Computed values

r2SCAN on HSE06 geometries gives a Si-on-Hf substitution adjacent to a Nb-on-Hf substitution in monoclinic HfO2 (space group #14) (charge 0, spin 1/2, about C1 symmetry, nucleus: Nb with 7 O at 2.01 to 2.27 Å, part of the defect and with the most spin) an integrated spin magnetization in the atom's Voronoi volume of 0.737 electrons. HSE06-D3(BJ)//r2SCAN+rVV10 with a ωB97M-V cluster correction predicts that the reaction O-AlCl2* + N2H4 → O-AlCl(NHNH2)* + HCl (co-reactant's ligand exchange; following O-H* + AlCl3 → O-AlCl2* + HCl; the grafted Al is bonded to one O and one OH of the surface) on α-cristobalite SiO2(101) with 4.9 single silanols per nm² (1.63 nm² cell) (remark: not checked against measurements; includes a rearrangement of the surface) has an energy change on reactant adsorption (adsorbed minus separated) of -1.20 eV.